Simulation summary

## cubic SrTiO3(100)/tetragonal SrMoO4(001) junction
r2SCAN+rVV10 results
work of interfacial separation: 1.20 J/m²
minimum atom–atom distance between film and substrate: 2.20 angstrom
interfacial dipole: 0.925 eV

## trigonal BaMg2Sb2(0001)/tetragonal PbTiO3(100) junction
r2SCAN+rVV10 results
work of interfacial separation: 1.33 J/m²
minimum atom–atom distance between film and substrate: 2.03 angstrom
interfacial dipole: 0.305 eV

## I-42d CdSnAs2(100) on Fm-3m SrS(100)
r2SCAN+rVV10 results
work of interfacial separation: 0.266 J/m²
minimum atom–atom distance between film and substrate: 3.18 angstrom
interfacial dipole: 0.236 eV

## Pt(111)/SiO2(0001) (quartz type) interface
r2SCAN+rVV10 results
remark: this method failed a lab check: a work of adhesion's change between two substrates
work of separation (WoS): 0.400 J/m²
min(W_sep, 2γ_metal): 0.402 J/m²
Young–Dupré contact angle: 144 °

## rhombohedral B13C2(0001)/hexagonal V2AlC(0001) junction
r2SCAN+rVV10 results
work of interfacial separation: 5.54 J/m²
minimum atom–atom distance between film and substrate: 2.16 angstrom
work function difference (B13C2 minus V2AlC): 0.0898 eV

## hexagonal MoTe2(0001)/orthorhombic Al4CO4(110) junction
r2SCAN+rVV10 results
work of interfacial separation: 0.275 J/m²
minimum atom–atom distance between film and substrate: 2.92 angstrom
interfacial dipole: -0.474 eV

## cubic Al(100)/cubic Nb3Te(100) junction, coincidence cell 3
r2SCAN+rVV10 results
work of interfacial separation: 3.39 J/m²
minimum atom–atom distance between film and substrate: 2.72 angstrom
work function difference (Al minus Nb3Te): 0.562 eV

## cubic Na(110)/monoclinic Ta6S(100) junction
r2SCAN+rVV10 results
work of interfacial separation: 1.22 J/m²
minimum atom–atom distance between film and substrate: 2.69 angstrom
work function difference (Na minus Ta6S): -1.04 eV

## F-43m YPtSb(110) on Fm-3m RbBr(100)
r2SCAN+rVV10 results
work of interfacial separation: 0.495 J/m²
minimum atom–atom distance between film and substrate: 3.07 angstrom
interfacial dipole: 2.01 eV

## orthorhombic SiSe2(010)/tetragonal AgInS2(110) junction
r2SCAN+rVV10 results
work of interfacial separation: 0.178 J/m²
minimum atom–atom distance between film and substrate: 3.10 angstrom
interfacial dipole: -0.531 eV

## Bi(0001)/rock salt-structured BaO(110) interface
r2SCAN+rVV10 results
remark: this method failed a lab check: a work of adhesion's change between two substrates
work of separation (WoS): 0.660 J/m²
min(W_sep, 2γ_metal): 0.622 J/m²
Young–Dupré contact angle: 0 °

## rhombohedral SrSn2As2(0001)/cubic FeRh(110) junction, coincidence cell 2
r2SCAN+rVV10 results
work of interfacial separation: 1.63 J/m²
minimum atom–atom distance between film and substrate: 2.57 angstrom
work function difference (SrSn2As2 minus FeRh): -1.09 eV

## tetragonal TiAlN2(001) [rock salt (100)]/tetragonal AlInAs2(001) [zincblende (100)] junction
r2SCAN+rVV10 results
remark: this method failed a lab check: work of separation
work of interfacial separation: 1.48 J/m²

## cubic Cu2O(110)/cubic Ag3PO4(110) junction
r2SCAN+rVV10 results
work of interfacial separation: 1.48 J/m²
minimum atom–atom distance between film and substrate: 1.83 angstrom
interfacial dipole: -0.215 eV

## cubic ScRh3(110)/orthorhombic Nd2S3(101) junction, coincidence cell 2
r2SCAN+rVV10 results
remark: this method failed a lab check: work of separation
work of interfacial separation: 2.15 J/m²

## I4/mmm Hf3Te2(001) on C2/c NdNbO4(110)
r2SCAN+rVV10 results
remark: this method failed a lab check: work of separation
work of interfacial separation: 0.404 J/m²

## trigonal GeO2(10-10)/monoclinic HfZrO4(10-2) [ferroelectric hafnia (210)] junction
r2SCAN+rVV10 results
work of interfacial separation: 2.67 J/m²
minimum atom–atom distance between film and substrate: 1.76 angstrom
interfacial dipole: 0.683 eV

## Fd-3m Si(111) on Fm-3m CeO2(111)
r2SCAN+rVV10 results
work of interfacial separation: 3.09 J/m²
minimum atom–atom distance between film and substrate: 1.66 angstrom
interfacial dipole: -0.122 eV

## orthorhombic BeSiN2(010)/hexagonal GaN(10-10) junction
r2SCAN+rVV10 results
work of interfacial separation: 2.24 J/m²
minimum atom–atom distance between film and substrate: 1.81 angstrom
interfacial dipole: 0.459 eV

## Pm-3m Ni3Ge(110) on Pm-3m CsPbF3(110)
r2SCAN+rVV10 results
remark: this method failed a lab check: work of separation
work of interfacial separation: 0.961 J/m²

## cubic KH(100)/orthorhombic YScO3(001) junction, coincidence cell 2
r2SCAN+rVV10 results
work of interfacial separation: 0.606 J/m²
minimum atom–atom distance between film and substrate: 2.31 angstrom
interfacial dipole: -2.21 eV

## hexagonal Zr5Si3(10-10)/rhombohedral MoS2(0001) junction
r2SCAN+rVV10 results
remark: this method failed a lab check: work of separation
work of interfacial separation: 1.92 J/m²

## rhombohedral AlF3(01-12)/monoclinic InTaO4(010) junction
r2SCAN+rVV10 results
work of interfacial separation: 0.974 J/m²
minimum atom–atom distance between film and substrate: 1.93 angstrom
interfacial dipole: 2.59 eV

## I4/mmm ZrH2(101) on Im-3m W(100), fit 4
r2SCAN+rVV10 results
work of interfacial separation: 3.90 J/m²
minimum atom–atom distance between film and substrate: 1.79 angstrom
work function difference (ZrH2 minus W): -0.643 eV